DFT results

wurtzite aluminum nitride, pair made of nitrogen-site oxygen and aluminum-site hafnium (O_{N}–Hf_{Al}), charge -1, spin 1/2, about Cs symmetry, nucleus: N with 4 Al at 1.87 to 1.94 Å, 4.12 Å from the atom with the most spin, mean of 2 alike; hybrid DFT (HSE06); smallest-magnitude principal value of the ¹⁴N hyperfine tensor: 5.17 MHz; nitrogen-14 hyperfine interaction tensor eigenvalue with the middle absolute value: 5.38 MHz; A(¹⁴N) principal value (largest in magnitude): 7.67 MHz; core contribution to A_iso(¹⁴N): -0.51 MHz
monoclinic hafnium oxide (P2₁/c), pair made of hafnium-site yttrium and oxygen-site nitrogen (Y_{Hf}–N_{O}), charge +3, spin 1/2, on the O site with 3 Hf at a mean 2.08 Å, about C1 symmetry, nucleus: N with 2 O at 1.34 to 1.36 Å, 2 Hf at 2.47 to 2.58 Å and 1 Y at 2.95 Å, part of the defect and with the most spin; hybrid DFT (HSE06); smallest-magnitude principal value of the ¹⁴N hyperfine tensor: 0.90 MHz; nitrogen-14 hyperfine interaction tensor eigenvalue with the middle absolute value: 2.56 MHz; A(¹⁴N) principal value (largest in magnitude): 125 MHz; core contribution to A_iso(¹⁴N): -40.8 MHz
wurtzite gallium nitride (P6₃mc), pair made of nitrogen-site oxygen and gallium-site lithium (O_{N}–Li_{Ga}), charge +1, spin 1, about C1 symmetry, nucleus: N with 3 Ga at 1.95 Å and 1 Li at 2.31 Å, with the most spin, mean of 2 alike; hybrid DFT (HSE06); smallest-magnitude principal value of the ¹⁴N hyperfine tensor: -4.50 MHz; nitrogen-14 hyperfine interaction tensor eigenvalue with the middle absolute value: -4.91 MHz; A(¹⁴N) principal value (largest in magnitude): 47.6 MHz; core contribution to A_iso(¹⁴N): -17.8 MHz
disilicon dinitride oxide (Cmc2₁), pair made of silicon-site boron and silicon-site aluminum (B_{Si}–Al_{Si}), charge 0, spin 1, about C1 symmetry, nucleus: N with 1 B at 1.66 Å and 2 Si at 1.81 to 1.82 Å, 2.64 Å from the atom with the most spin; hybrid DFT (HSE06); smallest-magnitude principal value of the ¹⁴N hyperfine tensor: -2.51 MHz; nitrogen-14 hyperfine interaction tensor eigenvalue with the middle absolute value: -3.22 MHz; A(¹⁴N) principal value (largest in magnitude): 54.2 MHz; core contribution to A_iso(¹⁴N): -19.2 MHz